Computed values

Compound	System	Functional	Remark	Result
the fourth intermediate in the aqueous cleavage of the Si-N bond of Si(NH2)2F-NH2 (a cluster model of silicon nitride) by F⁻	3 further explicit waters, etchant at 1 mol/L, associative path; at this point: adduct	B3LYP-D4/C-PCM	-	distance between the central Si and the leaving N 2.029 Å; Si–O bond distance (new bond) 1.764 Å; ∠(new ligand–central atom–leaving group) 173 degrees
isolated Be⁰–Nb⁰ atom pair	pair energy minus the sum of the isolated-atom energies, lowest state found	scalar-relativistic ωB97M-V	not checked against measurements	interaction energy at a separation of 1.4 Å 5.722 eV; interaction energy at a separation of 1.5 Å 3.749 eV; interaction energy at a separation of 1.6 Å 2.448 eV; interaction energy at a separation of 1.8 Å 0.670 eV; interaction energy at a separation of 2 Å -0.370 eV; interaction energy at a separation of 2.2 Å -0.687 eV
reaction SiN(C(CH3)(NCH3))(CH3)* → Me-amd* + Si* on Ni/Si-terminated NiSi(111)	Me-amd: N,N'-dimethylacetamidinate	harmonic transition-state theory on optB88-vdW//rev-vdW-DF2	the same calculation in rev-vdW-DF2 missed its lab check on barriers; the surface itself rearranges	200 °C forward rate constant, log10(k/s⁻¹) 5.1; 300 °C forward rate constant, log10(k/s⁻¹) 6.4; 400 °C forward rate constant, log10(k/s⁻¹) 7.3; log10 of the reverse rate constant in s⁻¹ at 300 °C, per site at unit coverages 3.8
substitutional I at a site 3.6 Å below the Cu(100) surface	-	RPBE on rescaled rev-vdW-DF2 geometries	the same calculation in rev-vdW-DF2 missed its lab check on pure metals	ΔE for host + HI(g) → host with I replacing one Cu + ½ H₂(g) + Cu(s) 2.78 eV; E_segr from a like site at 5.4 Å depth to this site (negative if exothermic) 0.10 eV